{"compound": "monoclinic TiO2", "space_group": "C2/c, monoclinic", "method": "DFT (r2SCAN)", "G [GPa]": 9, "Young's modulus [GPa]": 26, "experimental value": "TiO2 (phase not stated): shear modulus = 111 GPa; TiO2 (tetragonal): Young's modulus = 287 GPa (293 K, polycrystal average from single-crystal data)"}
{"compound": "cubic MnGa3As4", "space_group": "P-43m, cubic", "method": "DFT (r2SCAN)", "G [GPa]": 20, "Young's modulus [GPa]": 54}
{"compound": "Pa2ZnC2", "space_group": "I4/mmm", "method": "DFT (r2SCAN)", "G [GPa]": 87, "Young's modulus [GPa]": 220}
{"compound": "rhombohedral Be3SiB2", "space_group": "R-3m, rhombohedral", "method": "DFT (r2SCAN)", "G [GPa]": 139, "Young's modulus [GPa]": 317}
{"compound": "tetragonal PdPt9", "space_group": "P4/m, tetragonal", "method": "DFT (r2SCAN)", "G [GPa]": 58, "Young's modulus [GPa]": 161}
{"compound": "NiMo2O4", "space_group": "Cc", "method": "r2SCAN+U", "G [GPa]": 39, "Young's modulus [GPa]": 108}
{"compound": "Ti5Mn4", "space_group": "P-31m", "method": "DFT (r2SCAN)", "G [GPa]": 38, "Young's modulus [GPa]": 91}
{"compound": "trigonal AlGeO3", "space_group": "P-31m, trigonal", "method": "DFT (r2SCAN)", "G [GPa]": 77, "Young's modulus [GPa]": 197}
{"compound": "trigonal Cd6TeSe5", "space_group": "P3m1, trigonal", "method": "r2SCAN+rVV10", "G [GPa]": 14, "Young's modulus [GPa]": 39}
{"compound": "KP", "space_group": "P212121", "method": "r2SCAN+rVV10", "G [GPa]": 12, "Young's modulus [GPa]": 30}
{"compound": "monoclinic MgBePN3", "space_group": "Cc, monoclinic", "method": "DFT (r2SCAN)", "G [GPa]": 113, "Young's modulus [GPa]": 282}
{"compound": "monoclinic Ag2TaXeF11", "space_group": "C2/c, monoclinic", "method": "r2SCAN+rVV10", "G [GPa]": 13, "Young's modulus [GPa]": 32}
{"compound": "FeBeSi", "space_group": "P4/nmm", "method": "DFT (r2SCAN)", "G [GPa]": 63, "Young's modulus [GPa]": 164}
{"compound": "cubic AcAs", "space_group": "Fm-3m, cubic", "method": "r2SCAN+rVV10", "G [GPa]": 42, "Young's modulus [GPa]": 104}
{"compound": "tetragonal Mn4Si2B", "space_group": "I4/mmm, tetragonal", "method": "DFT (r2SCAN)", "G [GPa]": 57, "Young's modulus [GPa]": 142}
{"compound": "hexagonal Mn2P", "method": "DFT (r2SCAN)", "G [GPa]": 87, "Young's modulus [GPa]": 207}
{"compound": "triclinic CdBr2Cl3", "space_group": "P-1, triclinic", "method": "r2SCAN+rVV10", "G [GPa]": 6, "Young's modulus [GPa]": 16}
{"compound": "orthorhombic MgTcB4", "space_group": "Cmmm, orthorhombic", "method": "DFT (r2SCAN)", "G [GPa]": 145, "Young's modulus [GPa]": 355}
{"compound": "orthorhombic V3BO", "space_group": "Cmcm, orthorhombic", "method": "DFT-PBEsol", "G [GPa]": 154, "Young's modulus [GPa]": 388}
{"compound": "hexagonal ScFeRu2B2", "space_group": "P-6m2, hexagonal", "method": "DFT (r2SCAN)", "G [GPa]": 69, "Young's modulus [GPa]": 181}
{"compound": "monoclinic Fe2Rh3Si", "space_group": "P2/m, monoclinic", "method": "DFT (r2SCAN)", "G [GPa]": 104, "Young's modulus [GPa]": 270}
{"compound": "tetragonal PdTe", "space_group": "P4_2/mmc, tetragonal", "method": "DFT (r2SCAN)", "G [GPa]": 11, "Young's modulus [GPa]": 31}
{"compound": "orthorhombic AgZn2GaS4", "space_group": "Pmn2_1, orthorhombic", "method": "r2SCAN+rVV10", "G [GPa]": 28, "Young's modulus [GPa]": 74}
{"compound": "tetragonal CrNbN", "space_group": "P4/nmm, tetragonal", "method": "DFT (r2SCAN)", "G [GPa]": 163, "Young's modulus [GPa]": 395}
{"compound": "rhombohedral Na2SnOsO6", "space_group": "R3, rhombohedral", "method": "DFT (r2SCAN)", "G [GPa]": 35, "Young's modulus [GPa]": 92}
{"compound": "cubic Cu3FeO6", "space_group": "Ia-3, cubic", "method": "r2SCAN+U", "G [GPa]": 52, "Young's modulus [GPa]": 143}
{"compound": "orthorhombic Sr2HfS4", "space_group": "Pbam, orthorhombic", "method": "r2SCAN+rVV10", "G [GPa]": 33, "Young's modulus [GPa]": 84}
{"compound": "MoBO3", "space_group": "R-3c", "method": "DFT (r2SCAN)", "G [GPa]": 77, "Young's modulus [GPa]": 205}
{"compound": "orthorhombic NbVS4", "space_group": "Pmmn, orthorhombic", "method": "r2SCAN+rVV10", "G [GPa]": 30, "Young's modulus [GPa]": 74}
{"compound": "ZrTaN3", "space_group": "Ibca", "method": "DFT (r2SCAN)", "G [GPa]": 125, "Young's modulus [GPa]": 321}
{"compound": "cubic ZnMo2O4", "space_group": "Fd-3m, cubic", "method": "r2SCAN+U", "G [GPa]": 42, "Young's modulus [GPa]": 116}
{"compound": "monoclinic Cu12Fe17RuO40", "space_group": "C2/m, monoclinic", "method": "DFT (r2SCAN)", "G [GPa]": 57, "Young's modulus [GPa]": 153}